Relaxed structures from a DFT study of the reaction SbH2* → SbH* + H* (decomposition of an adsorbed fragment; the group's H moves to a surface Ge atom that is two bonds from its site, and its Sb atom bonds to a surface Ge atom that is two bonds from its site) at the two atoms of one dimer (Ge-SbH2 and Ge-H) on otherwise clean Ge(001)-2×1

They can include metastable forms and reference structures, such as a clean host or a free molecule. Learned potentials proposed many of the starting structures, and made any amorphous part.

A slab (Ge112H35Sb), relaxed in r2SCAN+rVV10 with the first 64 atoms held:
148
Lattice="16.001 0 0 0 16.001 0 0 0 25" pbc="T T F"
H 2 0.829 6
H 6 0.829 6
H 10.001 0.829 6
H 14.001 0.829 6
H 2 3.171 6
H 6 3.171 6
H 10.001 3.171 6
H 14.001 3.171 6
H 2 4.829 6
H 6 4.829 6
H 10.001 4.829 6
H 14.001 4.829 6
H 2 7.171 6
H 6 7.171 6
H 10.001 7.171 6
H 14.001 7.171 6
H 2 8.83 6
H 6 8.83 6
H 10.001 8.83 6
H 14.001 8.83 6
H 2 11.172 6
H 6 11.172 6
H 10.001 11.172 6
H 14.001 11.172 6
H 2 12.83 6
H 6 12.83 6
H 10.001 12.83 6
H 14.001 12.83 6
H 2 15.172 6
H 6 15.172 6
H 10.001 15.172 6
H 14.001 15.172 6
Ge 2 2 7
Ge 6 2 7
Ge 10.001 2 7
Ge 14.001 2 7
Ge 2 6 7
Ge 6 6 7
Ge 10.001 6 7
Ge 14.001 6 7
Ge 2 10.001 7
Ge 6 10.001 7
Ge 10.001 10.001 7
Ge 14.001 10.001 7
Ge 2 14.001 7
Ge 6 14.001 7
Ge 10.001 14.001 7
Ge 14.001 14.001 7
Ge 0 2 8.414
Ge 4 2 8.414
Ge 8.001 2 8.414
Ge 12.001 2 8.414
Ge 0 6 8.414
Ge 4 6 8.414
Ge 8.001 6 8.414
Ge 12.001 6 8.414
Ge 0 10.001 8.414
Ge 4 10.001 8.414
Ge 8.001 10.001 8.414
Ge 12.001 10.001 8.414
Ge 0 14.001 8.414
Ge 4 14.001 8.414
Ge 8.001 14.001 8.414
Ge 12.001 14.001 8.414
Ge 4.014 0 9.826
Ge 7.939 0 9.825
Ge 12.011 0 9.827
Ge 15.936 0 9.824
Ge 4.059 3.999 9.821
Ge 7.988 3.998 9.82
Ge 12.063 3.998 9.823
Ge 15.983 4.002 9.827
Ge 4.01 8 9.825
Ge 7.951 8.001 9.82
Ge 12.022 8 9.821
Ge 15.935 8.001 9.826
Ge 4.059 12.002 9.821
Ge 7.988 12.004 9.821
Ge 12.063 12.002 9.823
Ge 15.983 12 9.827
Ge 1.967 0 11.144
Ge 2.03 4.001 11.144
Ge 10.029 3.999 11.139
Ge 1.966 8 11.148
Ge 9.981 8.001 11.141
Ge 2.03 12.001 11.144
Ge 10.029 12.002 11.14
Ge 9.966 0 11.154
Ge 5.973 0 11.332
Ge 13.97 0 11.332
Ge 6.029 3.993 11.32
Ge 14.027 4.007 11.336
Ge 5.979 8 11.314
Ge 13.971 8.001 11.339
Ge 6.028 12.008 11.319
Ge 14.026 11.993 11.337
Ge 2.001 2 12.532
Ge 10.008 2.005 12.538
Ge 2.002 5.999 12.539
Ge 10.051 5.992 12.507
Ge 2.001 10.002 12.536
Ge 10.045 10.008 12.507
Ge 2.001 14.001 12.534
Ge 10.007 13.997 12.541
Ge 6.003 2.001 12.794
Ge 14.004 2.002 12.792
Ge 5.989 5.998 12.768
Ge 13.984 6.001 12.807
Ge 5.985 10.002 12.768
Ge 13.981 9.999 12.81
Ge 6.002 13.999 12.793
Ge 14.003 13.999 12.791
Ge 8.107 6.029 14.045
Ge 8.101 9.974 14.047
Ge 0.091 1.872 14.128
Ge 8.091 1.861 14.134
Ge 3.913 2.131 14.127
Ge 11.92 2.131 14.135
Ge 3.919 5.87 14.133
Ge 11.882 5.91 14.129
Ge 0.082 6.13 14.13
Ge 0.083 9.869 14.128
Ge 3.915 10.132 14.132
Ge 11.877 10.09 14.129
Ge 3.915 13.872 14.129
Ge 11.921 13.87 14.137
Ge 0.089 14.128 14.129
Ge 8.089 14.139 14.136
Ge 3.015 0.001 14.914
Ge 11.02 0 14.918
Ge 0.988 4.004 14.917
Ge 9.042 3.958 14.935
Ge 3.022 8.001 14.918
Ge 0.987 11.996 14.916
Ge 9.04 12.042 14.936
Ge 8.806 8.003 15.335
Ge 11.313 7.999 15.302
Ge 0.625 -0.001 15.742
Ge 8.628 0 15.747
Ge 3.382 3.999 15.745
Ge 11.423 4.018 15.74
Ge 0.63 8 15.742
Ge 3.382 12.003 15.745
Ge 11.42 11.982 15.74
H 11.768 8 16.775
H 6.085 8.088 16.887
Sb 7.592 7.846 17.679
H 7.748 9.533 17.946

A slab (Ge112H35Sb), relaxed in r2SCAN+rVV10 with the first 64 atoms held:
148
Lattice="16.001 0 0 0 16.001 0 0 0 25" pbc="T T F"
H 2 0.829 6
H 6 0.829 6
H 10.001 0.829 6
H 14.001 0.829 6
H 2 3.171 6
H 6 3.171 6
H 10.001 3.171 6
H 14.001 3.171 6
H 2 4.829 6
H 6 4.829 6
H 10.001 4.829 6
H 14.001 4.829 6
H 2 7.171 6
H 6 7.171 6
H 10.001 7.171 6
H 14.001 7.171 6
H 2 8.83 6
H 6 8.83 6
H 10.001 8.83 6
H 14.001 8.83 6
H 2 11.172 6
H 6 11.172 6
H 10.001 11.172 6
H 14.001 11.172 6
H 2 12.83 6
H 6 12.83 6
H 10.001 12.83 6
H 14.001 12.83 6
H 2 15.172 6
H 6 15.172 6
H 10.001 15.172 6
H 14.001 15.172 6
Ge 2 2 7
Ge 6 2 7
Ge 10.001 2 7
Ge 14.001 2 7
Ge 2 6 7
Ge 6 6 7
Ge 10.001 6 7
Ge 14.001 6 7
Ge 2 10.001 7
Ge 6 10.001 7
Ge 10.001 10.001 7
Ge 14.001 10.001 7
Ge 2 14.001 7
Ge 6 14.001 7
Ge 10.001 14.001 7
Ge 14.001 14.001 7
Ge 0 2 8.414
Ge 4 2 8.414
Ge 8.001 2 8.414
Ge 12.001 2 8.414
Ge 0 6 8.414
Ge 4 6 8.414
Ge 8.001 6 8.414
Ge 12.001 6 8.414
Ge 0 10.001 8.414
Ge 4 10.001 8.414
Ge 8.001 10.001 8.414
Ge 12.001 10.001 8.414
Ge 0 14.001 8.414
Ge 4 14.001 8.414
Ge 8.001 14.001 8.414
Ge 12.001 14.001 8.414
Ge 4.064 0 9.823
Ge 7.989 0.001 9.827
Ge 12.062 0 9.825
Ge 15.986 0 9.827
Ge 4.017 4 9.825
Ge 7.941 3.999 9.824
Ge 12.015 3.995 9.819
Ge 15.942 4 9.823
Ge 4.065 8.001 9.825
Ge 7.98 8.001 9.821
Ge 12.051 8.001 9.82
Ge 15.99 8.001 9.827
Ge 4.017 12 9.826
Ge 7.941 12.002 9.825
Ge 12.015 12.004 9.819
Ge 15.941 12.001 9.823
Ge 2.032 0.001 11.143
Ge 1.97 4.003 11.145
Ge 9.977 3.996 11.14
Ge 2.034 8.003 11.148
Ge 10.022 8.002 11.141
Ge 1.97 12 11.146
Ge 9.977 11.999 11.141
Ge 10.034 -0.001 11.153
Ge 6.03 0 11.33
Ge 14.026 0 11.334
Ge 5.973 4.006 11.332
Ge 13.971 3.994 11.322
Ge 6.028 8.002 11.335
Ge 14.02 8.001 11.318
Ge 5.973 11.996 11.333
Ge 13.97 12.007 11.322
Ge 1.998 2.002 12.533
Ge 9.993 2.002 12.542
Ge 2.001 6.001 12.539
Ge 9.968 5.993 12.503
Ge 2.001 10.002 12.541
Ge 9.961 10.006 12.514
Ge 1.998 14.002 12.533
Ge 9.993 13.995 12.536
Ge 5.995 2.002 12.788
Ge 13.997 2.002 12.795
Ge 6.013 6 12.8
Ge 14.011 5.999 12.774
Ge 6.013 10.003 12.801
Ge 14.008 10.002 12.775
Ge 5.996 14 12.789
Ge 13.997 13.999 12.796
Ge 3.91 1.873 14.128
Ge 11.909 1.86 14.139
Ge 0.086 2.128 14.129
Ge 8.074 2.132 14.137
Ge 0.085 5.867 14.132
Ge 8.122 5.914 14.1
Ge 11.897 6.026 14.067
Ge 3.92 6.133 14.132
Ge 3.921 9.871 14.133
Ge 11.896 9.975 14.071
Ge 0.083 10.129 14.132
Ge 8.113 10.093 14.115
Ge 0.086 13.868 14.129
Ge 8.08 13.87 14.13
Ge 3.91 14.129 14.128
Ge 11.907 14.142 14.136
Ge 8.978 0.002 14.919
Ge 3.014 4.005 14.915
Ge 10.95 3.954 14.939
Ge 0.981 7.998 14.914
Ge 3.016 11.997 14.919
Ge 10.947 12.049 14.938
Ge 0.986 15.998 14.913
Ge 8.649 7.999 15.301
Ge 11.151 8 15.329
Ge 3.375 0.001 15.74
Ge 0.621 3.996 15.745
Ge 8.566 4.031 15.727
Ge 3.372 8.002 15.745
Ge 0.621 12 15.745
Ge 8.566 11.981 15.735
Ge 11.369 0 15.75
H 11.741 7.998 16.751
H 6.155 7.752 17.173
Sb 7.76 7.826 17.786
H 7.662 9.536 17.901

A slab (Ge112H35Sb), relaxed in r2SCAN+rVV10 with the first 64 atoms held:
148
Lattice="16.001 0 0 0 16.001 0 0 0 25" pbc="T T F"
H 2 0.829 6
H 6 0.829 6
H 10.001 0.829 6
H 14.001 0.829 6
H 2 3.171 6
H 6 3.171 6
H 10.001 3.171 6
H 14.001 3.171 6
H 2 4.829 6
H 6 4.829 6
H 10.001 4.829 6
H 14.001 4.829 6
H 2 7.171 6
H 6 7.171 6
H 10.001 7.171 6
H 14.001 7.171 6
H 2 8.83 6
H 6 8.83 6
H 10.001 8.83 6
H 14.001 8.83 6
H 2 11.172 6
H 6 11.172 6
H 10.001 11.172 6
H 14.001 11.172 6
H 2 12.83 6
H 6 12.83 6
H 10.001 12.83 6
H 14.001 12.83 6
H 2 15.172 6
H 6 15.172 6
H 10.001 15.172 6
H 14.001 15.172 6
Ge 2 2 7
Ge 6 2 7
Ge 10.001 2 7
Ge 14.001 2 7
Ge 2 6 7
Ge 6 6 7
Ge 10.001 6 7
Ge 14.001 6 7
Ge 2 10.001 7
Ge 6 10.001 7
Ge 10.001 10.001 7
Ge 14.001 10.001 7
Ge 2 14.001 7
Ge 6 14.001 7
Ge 10.001 14.001 7
Ge 14.001 14.001 7
Ge 0 2 8.414
Ge 4 2 8.414
Ge 8.001 2 8.414
Ge 12.001 2 8.414
Ge 0 6 8.414
Ge 4 6 8.414
Ge 8.001 6 8.414
Ge 12.001 6 8.414
Ge 0 10.001 8.414
Ge 4 10.001 8.414
Ge 8.001 10.001 8.414
Ge 12.001 10.001 8.414
Ge 0 14.001 8.414
Ge 4 14.001 8.414
Ge 8.001 14.001 8.414
Ge 12.001 14.001 8.414
Ge 4.055 -0.001 9.823
Ge 7.974 0 9.826
Ge 12.033 0.003 9.838
Ge 15.969 -0.001 9.834
Ge 4.015 3.995 9.818
Ge 7.965 4.002 9.822
Ge 12.055 4.001 9.814
Ge 15.956 4 9.814
Ge 4.037 8.006 9.806
Ge 7.982 7.998 9.819
Ge 12.055 7.999 9.831
Ge 15.969 8.003 9.829
Ge 4.023 12.002 9.835
Ge 7.963 12.002 9.832
Ge 12.025 11.997 9.826
Ge 15.944 12.001 9.818
Ge 1.98 3.996 11.146
Ge 10.01 3.963 11.134
Ge 2.019 8.005 11.142
Ge 1.969 12.002 11.146
Ge 2.023 15.998 11.143
Ge 10.009 8.033 11.163
Ge 9.995 12.009 11.162
Ge 9.996 15.985 11.172
Ge 5.982 3.97 11.303
Ge 14.01 3.995 11.323
Ge 6.005 8.027 11.287
Ge 14.014 8.013 11.35
Ge 5.993 12.023 11.336
Ge 13.988 12.002 11.323
Ge 6.017 15.988 11.33
Ge 14.002 15.994 11.34
Ge 1.995 1.996 12.536
Ge 2.018 6.003 12.524
Ge 10.255 5.978 12.455
Ge 1.991 9.999 12.537
Ge 1.996 14.001 12.539
Ge 9.997 1.994 12.553
Ge 10.023 10.015 12.558
Ge 9.977 13.999 12.563
Ge 5.913 6.003 12.694
Ge 5.997 1.993 12.791
Ge 13.991 1.998 12.788
Ge 14.039 5.994 12.782
Ge 5.98 10.008 12.775
Ge 13.965 10.019 12.806
Ge 6.033 14.007 12.827
Ge 13.968 13.993 12.8
Ge 8.12 6.02 13.793
Ge 3.913 1.859 14.125
Ge 8.083 1.868 14.13
Ge 0.08 2.13 14.125
Ge 11.914 2.121 14.134
Ge 0.118 5.878 14.12
Ge 3.913 6.133 14.144
Ge 3.905 9.886 14.126
Ge 0.067 10.142 14.126
Ge 8.077 10.133 14.087
Ge 11.878 10.147 14.149
Ge 0.069 13.871 14.122
Ge 3.919 14.138 14.125
Ge 11.996 5.864 14.164
Ge 11.892 13.821 14.154
Ge 8.133 14.075 14.157
Ge 3.023 3.987 14.91
Ge 0.986 8.02 14.914
Ge 3.008 12.017 14.916
Ge 0.972 15.997 14.913
Ge 11.009 15.978 14.89
Ge 8.991 3.989 15.045
Ge 8.884 8.021 15.072
Ge 11.389 7.99 15.235
Ge 8.85 12.062 15.411
Ge 0.634 4.004 15.735
Ge 3.387 8.019 15.746
Ge 0.617 12.007 15.739
Ge 3.366 15.998 15.744
Ge 8.637 15.994 15.723
Ge 11.456 4 15.765
Ge 11.398 11.986 15.822
H 6.294 6.07 16.266
Sb 7.977 6.004 16.645
H 11.676 7.971 16.751
H 8.092 12.006 16.756

A slab (Ge112H37Sb), relaxed in r2SCAN+rVV10 with the first 64 atoms held:
150
Lattice="16.001 0 0 0 16.001 0 0 0 25" pbc="T T F"
H 2 0.829 6
H 6 0.829 6
H 10.001 0.829 6
H 14.001 0.829 6
H 2 3.171 6
H 6 3.171 6
H 10.001 3.171 6
H 14.001 3.171 6
H 2 4.829 6
H 6 4.829 6
H 10.001 4.829 6
H 14.001 4.829 6
H 2 7.171 6
H 6 7.171 6
H 10.001 7.171 6
H 14.001 7.171 6
H 2 8.83 6
H 6 8.83 6
H 10.001 8.83 6
H 14.001 8.83 6
H 2 11.172 6
H 6 11.172 6
H 10.001 11.172 6
H 14.001 11.172 6
H 2 12.83 6
H 6 12.83 6
H 10.001 12.83 6
H 14.001 12.83 6
H 2 15.172 6
H 6 15.172 6
H 10.001 15.172 6
H 14.001 15.172 6
Ge 2 2 7
Ge 6 2 7
Ge 10.001 2 7
Ge 14.001 2 7
Ge 2 6 7
Ge 6 6 7
Ge 10.001 6 7
Ge 14.001 6 7
Ge 2 10.001 7
Ge 6 10.001 7
Ge 10.001 10.001 7
Ge 14.001 10.001 7
Ge 2 14.001 7
Ge 6 14.001 7
Ge 10.001 14.001 7
Ge 14.001 14.001 7
Ge 0 2 8.414
Ge 4 2 8.414
Ge 8.001 2 8.414
Ge 12.001 2 8.414
Ge 0 6 8.414
Ge 4 6 8.414
Ge 8.001 6 8.414
Ge 12.001 6 8.414
Ge 0 10.001 8.414
Ge 4 10.001 8.414
Ge 8.001 10.001 8.414
Ge 12.001 10.001 8.414
Ge 0 14.001 8.414
Ge 4 14.001 8.414
Ge 8.001 14.001 8.414
Ge 12.001 14.001 8.414
Ge 4.056 0.003 9.829
Ge 7.967 0.003 9.827
Ge 12.016 0.007 9.843
Ge 15.971 0.001 9.833
Ge 4.024 3.992 9.823
Ge 7.963 3.994 9.821
Ge 12.052 3.986 9.797
Ge 15.96 3.999 9.818
Ge 4.047 8.007 9.81
Ge 7.978 8.005 9.81
Ge 12.065 8.015 9.807
Ge 15.984 8.003 9.829
Ge 4.029 11.999 9.84
Ge 7.957 12 9.836
Ge 12.004 11.993 9.834
Ge 15.941 11.999 9.823
Ge 2.02 0 11.147
Ge 1.983 4.001 11.147
Ge 10.027 3.96 11.101
Ge 2.029 8.001 11.149
Ge 10.029 8.042 11.099
Ge 1.971 12.001 11.146
Ge 9.977 0.02 11.19
Ge 9.975 11.977 11.191
Ge 6.018 0.006 11.347
Ge 13.994 0.004 11.333
Ge 5.987 3.976 11.319
Ge 13.996 4.002 11.312
Ge 6.009 8.018 11.296
Ge 14.019 8.008 11.328
Ge 13.97 11.992 11.326
Ge 5.998 12.002 11.357
Ge 10.105 6.002 12.346
Ge 1.991 2.001 12.536
Ge 2.024 6 12.54
Ge 1.988 10.001 12.538
Ge 1.992 14 12.538
Ge 9.947 14.004 12.535
Ge 9.928 2.031 12.586
Ge 9.955 9.962 12.576
Ge 5.986 6.004 12.708
Ge 6.015 2.006 12.833
Ge 13.999 2.01 12.789
Ge 14.03 5.999 12.77
Ge 5.998 9.983 12.811
Ge 13.983 9.999 12.805
Ge 6.009 14.009 12.817
Ge 14.001 13.999 12.783
Ge 8.186 5.995 13.761
Ge 11.897 6.002 14.005
Ge 3.905 1.871 14.126
Ge 0.082 2.139 14.137
Ge 11.891 2.062 14.114
Ge 0.103 5.873 14.125
Ge 3.949 6.133 14.134
Ge 3.902 9.872 14.131
Ge 11.858 9.982 14.104
Ge 0.076 10.13 14.137
Ge 0.079 13.87 14.136
Ge 11.888 13.959 14.087
Ge 3.907 14.136 14.133
Ge 8.106 14.092 14.147
Ge 8.081 1.973 14.247
Ge 8.074 9.934 14.19
Ge 0.973 0.003 14.919
Ge 3.029 4.007 14.915
Ge 0.991 8.003 14.921
Ge 3.01 12.005 14.92
Ge 10.898 0.009 14.968
Ge 11.178 4.076 15.322
Ge 8.677 4.189 15.328
Ge 8.723 7.779 15.338
Ge 11.222 7.948 15.318
Ge 8.693 12.018 15.353
Ge 11.19 11.98 15.356
Ge 3.362 0.005 15.745
Ge 0.634 4.011 15.746
Ge 3.387 8.001 15.746
Ge 0.618 11.999 15.749
Ge 8.536 15.996 15.764
H 11.763 4.106 16.745
H 6.391 6.009 16.66
H 11.778 7.889 16.753
H 8.217 12.028 16.817
H 11.758 12.014 16.784
Sb 7.992 5.991 17.297

A slab (Ge112H35Sb), relaxed in r2SCAN+rVV10 with the first 64 atoms held:
148
Lattice="16.001 0 0 0 16.001 0 0 0 25" pbc="T T F"
H 2 0.829 6
H 6 0.829 6
H 10.001 0.829 6
H 14.001 0.829 6
H 2 3.171 6
H 6 3.171 6
H 10.001 3.171 6
H 14.001 3.171 6
H 2 4.829 6
H 6 4.829 6
H 10.001 4.829 6
H 14.001 4.829 6
H 2 7.171 6
H 6 7.171 6
H 10.001 7.171 6
H 14.001 7.171 6
H 2 8.83 6
H 6 8.83 6
H 10.001 8.83 6
H 14.001 8.83 6
H 2 11.172 6
H 6 11.172 6
H 10.001 11.172 6
H 14.001 11.172 6
H 2 12.83 6
H 6 12.83 6
H 10.001 12.83 6
H 14.001 12.83 6
H 2 15.172 6
H 6 15.172 6
H 10.001 15.172 6
H 14.001 15.172 6
Ge 2 2 7
Ge 6 2 7
Ge 10.001 2 7
Ge 14.001 2 7
Ge 2 6 7
Ge 6 6 7
Ge 10.001 6 7
Ge 14.001 6 7
Ge 2 10.001 7
Ge 6 10.001 7
Ge 10.001 10.001 7
Ge 14.001 10.001 7
Ge 2 14.001 7
Ge 6 14.001 7
Ge 10.001 14.001 7
Ge 14.001 14.001 7
Ge 0 2 8.414
Ge 4 2 8.414
Ge 8.001 2 8.414
Ge 12.001 2 8.414
Ge 0 6 8.414
Ge 4 6 8.414
Ge 8.001 6 8.414
Ge 12.001 6 8.414
Ge 0 10.001 8.414
Ge 4 10.001 8.414
Ge 8.001 10.001 8.414
Ge 12.001 10.001 8.414
Ge 0 14.001 8.414
Ge 4 14.001 8.414
Ge 8.001 14.001 8.414
Ge 12.001 14.001 8.414
Ge 4.057 0.003 9.827
Ge 7.969 0.003 9.828
Ge 12.013 0.007 9.846
Ge 15.971 0.001 9.831
Ge 4.026 3.992 9.822
Ge 7.963 3.994 9.823
Ge 12.053 3.985 9.798
Ge 15.96 3.999 9.816
Ge 4.046 8.007 9.807
Ge 7.979 8.005 9.812
Ge 12.063 8.016 9.809
Ge 15.985 8.003 9.828
Ge 4.029 11.999 9.84
Ge 7.956 12 9.837
Ge 12.004 11.993 9.835
Ge 15.941 11.999 9.822
Ge 2.021 0 11.145
Ge 1.983 4.002 11.145
Ge 10.028 3.955 11.104
Ge 2.029 8.001 11.147
Ge 10.032 8.045 11.11
Ge 1.971 12.001 11.145
Ge 9.977 0.023 11.202
Ge 9.976 11.982 11.193
Ge 6.017 0.007 11.343
Ge 13.995 0.003 11.33
Ge 5.986 3.975 11.32
Ge 13.997 4.001 11.31
Ge 6.005 8.018 11.291
Ge 14.019 8.007 11.325
Ge 13.972 11.992 11.325
Ge 5.997 12.002 11.359
Ge 10.101 5.994 12.349
Ge 1.992 2.001 12.533
Ge 2.023 6 12.539
Ge 1.987 10.002 12.536
Ge 1.992 14.001 12.536
Ge 9.938 14 12.55
Ge 9.919 2.041 12.607
Ge 9.947 9.976 12.587
Ge 5.98 6.007 12.704
Ge 6.013 2.004 12.834
Ge 14.005 2.008 12.785
Ge 14.03 5.998 12.767
Ge 5.995 9.98 12.81
Ge 13.986 9.998 12.802
Ge 6.006 14.012 12.815
Ge 14.003 13.998 12.781
Ge 8.176 6.001 13.76
Ge 11.905 5.987 14.012
Ge 3.903 1.87 14.125
Ge 0.084 2.137 14.134
Ge 11.908 2.064 14.122
Ge 0.103 5.872 14.122
Ge 3.946 6.132 14.133
Ge 3.9 9.871 14.129
Ge 11.87 9.987 14.109
Ge 0.077 10.129 14.135
Ge 0.079 13.868 14.134
Ge 11.9 13.944 14.096
Ge 3.905 14.135 14.131
Ge 8.062 9.932 14.2
Ge 8.092 14.102 14.155
Ge 8.067 1.965 14.26
Ge 0.974 0.001 14.916
Ge 3.026 4.006 14.913
Ge 0.99 8.001 14.918
Ge 3.009 12.004 14.92
Ge 10.918 0.004 14.957
Ge 8.657 4.189 15.327
Ge 8.724 7.778 15.339
Ge 11.225 7.944 15.306
Ge 11.18 4.066 15.35
Ge 8.676 12.021 15.356
Ge 11.193 11.977 15.39
Ge 3.362 0.004 15.743
Ge 0.631 4.01 15.745
Ge 3.384 8.001 15.744
Ge 0.616 11.998 15.748
Ge 8.553 15.996 15.77
H 6.38 6.025 16.653
H 11.78 7.892 16.741
H 8.184 12.03 16.815
Sb 7.98 5.994 17.295

A slab (Ge112H35Sb), relaxed in r2SCAN+rVV10 with the first 64 atoms held:
148
Lattice="16.001 0 0 0 16.001 0 0 0 25" pbc="T T F"
H 2 0.829 6
H 6 0.829 6
H 10.001 0.829 6
H 14.001 0.829 6
H 2 3.171 6
H 6 3.171 6
H 10.001 3.171 6
H 14.001 3.171 6
H 2 4.829 6
H 6 4.829 6
H 10.001 4.829 6
H 14.001 4.829 6
H 2 7.171 6
H 6 7.171 6
H 10.001 7.171 6
H 14.001 7.171 6
H 2 8.83 6
H 6 8.83 6
H 10.001 8.83 6
H 14.001 8.83 6
H 2 11.172 6
H 6 11.172 6
H 10.001 11.172 6
H 14.001 11.172 6
H 2 12.83 6
H 6 12.83 6
H 10.001 12.83 6
H 14.001 12.83 6
H 2 15.172 6
H 6 15.172 6
H 10.001 15.172 6
H 14.001 15.172 6
Ge 2 2 7
Ge 6 2 7
Ge 10.001 2 7
Ge 14.001 2 7
Ge 2 6 7
Ge 6 6 7
Ge 10.001 6 7
Ge 14.001 6 7
Ge 2 10.001 7
Ge 6 10.001 7
Ge 10.001 10.001 7
Ge 14.001 10.001 7
Ge 2 14.001 7
Ge 6 14.001 7
Ge 10.001 14.001 7
Ge 14.001 14.001 7
Ge 0 2 8.414
Ge 4 2 8.414
Ge 8.001 2 8.414
Ge 12.001 2 8.414
Ge 0 6 8.414
Ge 4 6 8.414
Ge 8.001 6 8.414
Ge 12.001 6 8.414
Ge 0 10.001 8.414
Ge 4 10.001 8.414
Ge 8.001 10.001 8.414
Ge 12.001 10.001 8.414
Ge 0 14.001 8.414
Ge 4 14.001 8.414
Ge 8.001 14.001 8.414
Ge 12.001 14.001 8.414
Ge 4.05 0.005 9.826
Ge 7.967 0.003 9.824
Ge 12.031 0.008 9.842
Ge 15.965 0.001 9.831
Ge 4.01 3.996 9.815
Ge 7.954 3.987 9.828
Ge 12.057 3.974 9.815
Ge 15.958 4.002 9.811
Ge 4.052 8.008 9.812
Ge 7.989 8.004 9.818
Ge 12.074 8.016 9.811
Ge 15.98 8.003 9.834
Ge 4.016 11.996 9.832
Ge 7.953 12.004 9.837
Ge 12.008 11.999 9.842
Ge 15.939 11.997 9.818
Ge 2.015 0 11.143
Ge 1.976 4.007 11.148
Ge 10.014 3.978 11.121
Ge 2.033 8.001 11.146
Ge 10.043 8.051 11.104
Ge 1.965 11.997 11.145
Ge 9.985 0.012 11.177
Ge 9.97 11.945 11.193
Ge 6.019 0.01 11.337
Ge 14 0.004 11.347
Ge 5.969 4.004 11.304
Ge 14.01 4.02 11.316
Ge 6.016 8.023 11.299
Ge 14.02 8.013 11.341
Ge 5.982 11.982 11.338
Ge 13.982 11.979 11.326
Ge 10.141 6.011 12.362
Ge 1.989 2 12.528
Ge 2.024 6.004 12.544
Ge 1.987 9.999 12.541
Ge 1.989 14.002 12.531
Ge 9.995 14.008 12.54
Ge 9.959 1.978 12.639
Ge 9.984 9.96 12.604
Ge 5.996 6.014 12.72
Ge 5.968 2.028 12.798
Ge 14.012 2.028 12.782
Ge 13.997 6.009 12.789
Ge 6.012 9.987 12.82
Ge 13.947 9.998 12.822
Ge 5.959 13.996 12.775
Ge 14 13.984 12.778
Ge 8.206 6.033 13.755
Ge 3.887 1.884 14.126
Ge 0.087 2.147 14.129
Ge 11.947 2.241 14.149
Ge 0.092 5.883 14.116
Ge 11.887 5.927 14.072
Ge 3.952 6.142 14.139
Ge 3.909 9.87 14.128
Ge 0.062 10.13 14.126
Ge 11.919 13.802 14.113
Ge 0.077 13.866 14.125
Ge 8.051 13.898 14.088
Ge 3.891 14.128 14.132
Ge 8.092 9.964 14.197
Ge 11.851 10.095 14.167
Ge 7.986 2.244 14.256
Ge 0.965 0.003 14.904
Ge 11.311 0.025 14.908
Ge 8.834 0.054 14.905
Ge 3.019 4.024 14.916
Ge 0.985 8.009 14.917
Ge 3.001 11.993 14.918
Ge 8.765 7.817 15.332
Ge 11.273 7.972 15.282
Ge 8.882 4.324 15.368
Ge 8.873 11.974 15.422
Ge 3.357 0.007 15.738
Ge 0.626 4.021 15.74
Ge 11.426 4.115 15.74
Ge 3.382 8.008 15.748
Ge 0.61 11.996 15.741
Ge 11.422 11.983 15.787
H 6.368 6.063 16.528
H 11.773 7.905 16.739
H 8.122 12.068 16.768
Sb 7.921 6.072 17.278
